| formula | system | theory | remark | result |
|---|---|---|---|---|
| Ir_5 on TiN(111):NH, with NH in all sites of the next N layer | lowest-energy structure found, unreacted with the surface | r²SCAN+rVV10 | this method missed its lab check; rests on an intact structure that is metastable against reacting with the surface; an idealized termination | energy released per atom when isolated adatoms aggregate into the cluster (positive if exothermic) 1.41 eV; dissociation energy for loss of one atom as an isolated adatom 2.37 eV; energy per atom above the bulk-metal reference 3.17 eV; E$_b$ = (E$_{slab}$ + n E$_{atom}$ − E$_{cluster}$/slab)/n 4.41 eV; fragmentation energy, N → 3 + 2 atoms, both fragments adsorbed 3.50 eV |
| a 5-atom Bi cluster on Si(100)-(2×1), with one H on each dimer atom | lowest form found, unreacted with the surface | rev-vdW-DF2 | the same calculation in r2SCAN+rVV10 missed its lab check; rests on an intact structure that is metastable against reacting with the surface | energy released per atom when isolated adatoms aggregate into the cluster (positive if exothermic) 1.94 eV; dissociation energy for loss of one atom as an isolated adatom 1.46 eV; fragmentation energy, N → 3 + 2 atoms, both fragments adsorbed 2.24 eV |